First-principles data

| compound | symmetry | functional | result |
|---|---|---|---|
| Ba3Ge2P4 | C2/c | r2SCAN+rVV10 | centroid of the occupied P 3p PDOS (E_VBM = 0) -1.85 eV |
| Na4Ni(P2O7)F2 | Imma | r2SCAN+U | average atomic basin volume of sodium from Bader analysis 9.0 Å3; average atomic basin volume of nickel from Bader analysis 8.6 Å3; average atomic basin volume of phosphorus from Bader analysis 2.9 Å3; average atomic basin volume of oxygen from Bader analysis 17.3 Å3; average atomic basin volume of fluorine from Bader analysis 15.9 Å3 |